Computed values

crystal & symmetry & theory & result \\
\hline
LiCaYMgS4 & P2/m & r2SCAN+rVV10 & crystallographic density Dx 2.98 g/cm3; energy above the lowest-energy combination of other phases 17 meV/atom; cohesive energy (E_coh) 4.88 eV/atom \\
Sn2CaCl6 & P4_2/mnm, #136 & r2SCAN+rVV10 & crystallographic density Dx 3.00 g/cm3; energy above the lowest-energy combination of other phases 63 meV/atom; cohesive energy (E_coh) 3.58 eV/atom \\
Cr2Te4O11 & P2_1/c, #14 & r2SCAN & crystallographic density Dx 5.11 g/cm3; energy above the lowest-energy combination of other phases -3 meV/atom; cohesive energy (E_coh) 4.25 eV/atom \\
Sn5Cu6Li11NaGe & P3m1, #156 & r2SCAN & crystallographic density Dx 5.18 g/cm3; energy above the lowest-energy combination of other phases 26 meV/atom; cohesive energy (E_coh) 2.88 eV/atom; DOS at EF 0.27 per eV per atom \\
AuNi3N & Pm-3m, #221 & r2SCAN & crystallographic density Dx 11.71 g/cm3; energy above the lowest-energy combination of other phases -41 meV/atom; cohesive energy (E_coh) 4.48 eV/atom; DOS at EF 0.77 per eV per atom \\
PbHg2Pd2Te & Cmcm, #63 & r2SCAN & crystallographic density Dx 11.23 g/cm3; energy above the lowest-energy combination of other phases 123 meV/atom; cohesive energy (E_coh) 2.56 eV/atom; DOS at EF 0.26 per eV per atom \\
ordered RbCd0.5Zn0.5HTe & Pmc2_1, #26 & r2SCAN+rVV10 & crystallographic density Dx 4.50 g/cm3; energy above the lowest-energy combination of other phases 35 meV/atom; cohesive energy (E_coh) 2.41 eV/atom \\
Sc3Ba4O8 & I4/mmm, #139 & r2SCAN & crystallographic density Dx 5.33 g/cm3; energy above the lowest-energy combination of other phases 50 meV/atom; cohesive energy (E_coh) 6.10 eV/atom \\
YPt4Au4 & I4/mmm & r2SCAN & crystallographic density Dx 17.78 g/cm3; energy above the lowest-energy combination of other phases 141 meV/atom; cohesive energy (E_coh) 4.88 eV/atom; DOS at EF 0.34 per eV per atom \\
Nd18K2Te21 & P-62m, #189 & r2SCAN+rVV10 & crystallographic density Dx 6.38 g/cm3; energy above the lowest-energy combination of other phases 20 meV/atom; DOS at EF 0.49 per eV per atom \\
AlRuFe2ZrSc & Cmc2_1, #36 & r2SCAN & crystallographic density Dx 6.64 g/cm3; energy above the lowest-energy combination of other phases 42 meV/atom; cohesive energy (E_coh) 5.25 eV/atom; DOS at EF 0.53 per eV per atom \\
MgAl2Te4 & P-3m1 & r2SCAN & crystallographic density Dx 4.37 g/cm3; energy above the lowest-energy combination of other phases 37 meV/atom; cohesive energy (E_coh) 3.25 eV/atom \\
Y5ON4 & I4/m & r2SCAN & crystallographic density Dx 5.93 g/cm3; energy above the lowest-energy combination of other phases 0 meV/atom; cohesive energy (E_coh) 6.51 eV/atom; DOS at EF 0.14 per eV per atom \\
ordered Ba0.5Ca0.5Sn & Pmmn, #59 & r2SCAN & crystallographic density Dx 4.91 g/cm3; energy above the lowest-energy combination of other phases 23 meV/atom; cohesive energy (E_coh) 3.44 eV/atom; DOS at EF 0.37 per eV per atom \\
Al7TiTa16O48 & Fmm2 & r2SCAN & crystallographic density Dx 8.33 g/cm3; energy above the lowest-energy combination of other phases 45 meV/atom; cohesive energy (E_coh) 7.13 eV/atom \\
ThCr2Si2-type Co2NdSi2 & - & r2SCAN & crystallographic density Dx 6.91 g/cm3; energy above the lowest-energy combination of other phases -84 meV/atom; DOS at EF 0.47 per eV per atom \\